First-principles data

Q: What does PBE give for NbMoN$_{2}$ (P$\bar{3}$m1, no. 164) (+1% axial strain in the [0001] direction)?
A: The mean transverse strain ε$_{trans}$ is -0.237 %.

Task: estimate the PBE+D3(BJ) result for HfPt2Se6 (P-3m1) (-1% uniaxial strain along [1-100]).
Answer: mean transverse strain ε$_{trans}$ 0.328 %

Q: What does r2SCAN give for SnPbSeTe (P4/mmm, no. 123) (+1.5% axial strain in the [001] direction)?
A: The mean transverse strain ε$_{trans}$ is -0.104 %.

Task: estimate the PBEsol result for HfWCSi (R3m, no. 160) (+1% axial strain in the [1$\bar{1}$00] direction).
Answer: mean transverse strain ε$_{trans}$ -0.330 %

Task: estimate the PBEsol result for ordered Ge$_{1.5}$Si$_{1.5}$N$_{4}$ (R$\bar{3}$m, no. 166) (+3.6% axial strain in the [1$\bar{1}$00] direction).
Answer: mean transverse strain ε$_{trans}$ -0.587 %

Q: What does PBEsol give for TiTa2NbCo8 (R3m) (-0.8% uniaxial strain along [0001])?
A: The mean transverse strain ε$_{trans}$ is 0.203 %.

Q: What does r2SCAN give for Sc$_{2}$InN$_{3}$ (P$\bar{3}$m1, no. 164) (-1% axial strain in the [0001] direction)?
A: The mean transverse strain ε$_{trans}$ is 0.192 %.

Q: What does PBE give for Ti$_{2}$CrN$_{3}$ (P$\bar{3}$m1, no. 164) (+1.5% axial strain in the [0001] direction)?
A: The mean transverse strain ε$_{trans}$ is -0.344 %.

Q: What does PBEsol give for ordered Hf$_{0.5}$Zr$_{0.5}$N (P$\bar{6}$m2, no. 187) (-0.75% axial strain in the [1$\bar{1}$00] direction)?
A: The mean transverse strain ε$_{trans}$ is 0.166 %.

Q: What does PBEsol give for In5AlP5As (P3m1) (+0.8% uniaxial strain along [1-100])?
A: The mean transverse strain ε$_{trans}$ is -0.221 %.

Task: estimate the PBE result for PbSi$_{5}$Ge$_{6}$ (P3m1, no. 156) (-2% axial strain in the [0001] direction).
Answer: mean transverse strain ε$_{trans}$ 0.453 %

Task: estimate the PBEsol result for CdFeOS (R3m, no. 160) (-1% axial strain in the [0001] direction).
Answer: mean transverse strain ε$_{trans}$ 0.504 %

Q: What does PBE give for ordered Ga$_{0.5}$Al$_{1.5}$O$_{3}$ (R$\bar{3}$, no. 148) (+2% axial strain in the [11$\bar{2}$0] direction)?
A: The mean transverse strain ε$_{trans}$ is -0.478 %.

Task: estimate the PBEsol result for Ba$_{2}$TiVS$_{6}$ (P$\bar{3}$m1, no. 164) (+1.5% axial strain in the [11$\bar{2}$0] direction).
Answer: mean transverse strain ε$_{trans}$ -0.368 %

Q: What does r2SCAN give for Zr$_{3}$CN (R$\bar{3}$, no. 148) (-0.8% axial strain in the [0001] direction)?
A: The mean transverse strain ε$_{trans}$ is 0.192 %.

Q: What does PBEsol give for TiVCN (P4/mmm) (+3% uniaxial strain along [001])?
A: The mean transverse strain ε$_{trans}$ is -0.471 %.

Task: estimate the PBE result for RuNi6Al (P4/mmm) (+0.8% uniaxial strain along [110]).
Answer: mean transverse strain ε$_{trans}$ -0.301 %

Task: estimate the PBEsol result for ordered LiTa$_{0.5}$Nb$_{0.5}$O$_{3}$ (R3, no. 146) (-4.5% axial strain in the [11$\bar{2}$0] direction).
Answer: mean transverse strain ε$_{trans}$ 1.091 %

Task: estimate the PBE result for Ti$_{8}$C$_{5}$ (R$\bar{3}$m, no. 166) (-0.75% axial strain in the [0001] direction).
Answer: mean transverse strain ε$_{trans}$ 0.138 %

Task: estimate the PBE result for ordered In$_{0.25}$Ga$_{0.25}$Al$_{0.5}$P (P$\bar{4}$2m, no. 111) (-3.6% axial strain in the [001] direction).
Answer: mean transverse strain ε$_{trans}$ 1.210 %

Task: estimate the PBE result for R-phase bismuth ferrite (-0.5% axial strain in the [11$\bar{2}$0] direction) (remark: not the ground state).
Answer: mean transverse strain ε$_{trans}$ 0.178 %

Task: estimate the PBEsol result for hexagonal-diamond germanium (-0.5% axial strain in the [11$\bar{2}$0] direction).
Answer: mean transverse strain ε$_{trans}$ 0.104 %

Task: estimate the PBEsol result for lanthanum copper oxysulfide (P4/nmm, no. 129) (-1.5% axial strain in the [110] direction).
Answer: mean transverse strain ε$_{trans}$ 0.515 %

Task: estimate the r2SCAN result for HfZr$_{3}$CN$_{3}$ (R3m, no. 160) (+0.5% axial strain in the [1$\bar{1}$00] direction).
Answer: mean transverse strain ε$_{trans}$ -0.123 %